Si–C bond cleavage in the SiC or SiCO cluster model Si(OH)3-CH2Si(OH)3 by F⁻ in aqueous solution, microsolvated by 3 extra waters, 1 mol/L etchant, associative route
functional: LC-ωPBE-D3(BJ)/SMD//B3LYP-D4
remark: this method missed its lab check
ΔG‡ at 25 °C (maximum rise in G from the reactants or any prior minimum): 146.2 kJ mol⁻¹
log10 of the Eyring rate constant per bond (s⁻¹) at 25 °C and 1 M etchant: -12.8